With MACE-MPA-0 (machine-learned potential), we obtain for Al3Nb2Ni (space group R-3m, no. 166) a GH of 100.1 GPa, a Young's modulus E in the Hill approximation of 249.0 GPa, an elastic modulus C11 of 304.4 GPa, an elastic modulus C12 of 91.15 GPa, an elastic modulus C13 of 95.62 GPa and an elastic modulus C33 of 287.3 GPa.
Calculations on In6Al2O (space group Fm-3m) (on the lattice of Sc6Al2O) with GGA-PBEsol yield a GH of 15.06 GPa, a Young's modulus E in the Hill approximation of 43.25 GPa, an elastic modulus C11 of 124.7 GPa, an elastic modulus C12 of 106.2 GPa, an elastic modulus C44 of 20.83 GPa and a Hill-averaged Poisson ratio of 0.436.
Calculations on Ge4SiSn (space group P3m1, no. 156) with PET-OMAD-S (machine-learned potential) yield a GH of 32.21 GPa, a Young's modulus E in the Hill approximation of 82.23 GPa, an elastic modulus C11 of 108.6 GPa, an elastic modulus C12 of 37.98 GPa, an elastic modulus C13 of 34.76 GPa and an elastic modulus C33 of 119.8 GPa.
Calculations on HfTiN (space group P4/nmm) (on the lattice of HfCrN) with PET-OMat-S (machine-learned potential) yield a GH of 123.9 GPa, a Young's modulus E in the Hill approximation of 321.9 GPa, an elastic modulus C11 of 415.2 GPa, an elastic modulus C12 of 260.2 GPa, an elastic modulus C13 of 173.4 GPa and an elastic modulus C33 of 376.4 GPa.
With rVV10, we obtain for C10H12As2O4 (space group P-1, no. 2) a GH of 4.78 GPa, a Young's modulus E in the Hill approximation of 12.82 GPa and a Hill-averaged Poisson ratio of 0.340.
Calculations on MgS2Se2Zn3 (space group Pmm2, no. 25) (using the CdZn3S2Se2 cell parameters) with PET-MAD-S 1.6 (machine-learned potential) yield a GH of 28.29 GPa, a Young's modulus E in the Hill approximation of 72.80 GPa, a Hill-averaged Poisson ratio of 0.287, an aggregate compressional wave velocity VP of 4.812 km s⁻¹, a polycrystalline transverse sound velocity of 2.631 km s⁻¹ and a Debye characteristic temperature from elastic data of 309.5 K.
Calculations on GaP (space group Pa-3, no. 205) (using the GaAs cell parameters) with PET-OMAD-S (machine-learned potential) yield a GH of 46.76 GPa, a Young's modulus E in the Hill approximation of 101.5 GPa, an elastic modulus C11 of 97.83 GPa, an elastic modulus C12 of 12.35 GPa, an elastic modulus C44 of 49.64 GPa and a Hill-averaged Poisson ratio of 0.086. In experiments on unstrained GaP (F-43m), the shear modulus is 56.5 GPa, the Young's modulus is 140 GPa and the Poisson's ratio is 0.31 (single crystal).
With PET-OMat-S (machine-learned potential), we obtain for Ag4AuCuTa2Te8 (space group I-4m2, no. 119) a GH of 9.03 GPa, a Young's modulus E in the Hill approximation of 23.73 GPa, an elastic modulus C11 of 27.69 GPa, an elastic modulus C12 of 20.82 GPa, an elastic modulus C13 of 12.93 GPa and an elastic modulus C33 of 42.76 GPa.
With SevenNet-l3i5 (machine-learned potential), we obtain for AlNbO7Sc2 (space group C2/m, no. 12) (C2/m-type order, 100% pairs of dissimilar atoms) a GH of 42.36 GPa, a Young's modulus E in the Hill approximation of 114.0 GPa, a highest Γ-point phonon frequency of the simulation cell of 948.6 cm^-1, an E − E(Cm ordering) of 4.623 meV atom⁻¹, a Hill-averaged Poisson ratio of 0.345 and an aggregate compressional wave velocity VP of 7.069 km s⁻¹.
Calculations on CoO6PdSr (space group P312, no. 149) with PET-OMat-S (machine-learned potential) yield a GH of 32.85 GPa, a Young's modulus E in the Hill approximation of 87.85 GPa, an elastic modulus C11 of 166.2 GPa, an elastic modulus C12 of 94.17 GPa, an elastic modulus C13 of 57.25 GPa and an elastic modulus C33 of 102.0 GPa.
Calculations on LiO2Ta (space group R3m, no. 160) with SevenNet-l3i5 (machine-learned potential) yield a GH of 42.23 GPa, a Young's modulus E in the Hill approximation of 117.7 GPa, an elastic modulus C11 of 400.5 GPa, an elastic modulus C12 of 179.4 GPa, an elastic modulus C13 of 85.99 GPa and an elastic modulus C33 of 247.1 GPa.
With PET-OMat-S (machine-learned potential), we obtain for Cu3Fe (space group Cmcm, no. 63) (remark: doubtful) a GH of 43.53 GPa, a Young's modulus E in the Hill approximation of 118.3 GPa, a highest Γ-point phonon frequency of the simulation cell of 260.8 cm^-1, a Hill-averaged Poisson ratio of 0.359, an aggregate compressional wave velocity VP of 4.814 km s⁻¹ and a polycrystalline transverse sound velocity of 2.257 km s⁻¹.